At the PBEsol level, Sm3LaN4 (space group Pm-3m) (remark: doubtful: the cell and its end members may not have kept one structure) shows an energy of mixing ΔE_mix (reference states: SmN and LaN, both in space group Fm-3m) of 40.22 meV/atom.
At the r2SCAN+SOC level, SmLa3N4 (space group Pm-3m) (remark: doubtful: it includes the strain energy of another functional's geometry) shows an energy of mixing ΔE_mix (reference states: SmN and LaN, both in space group Fm-3m) of 27.07 meV/atom.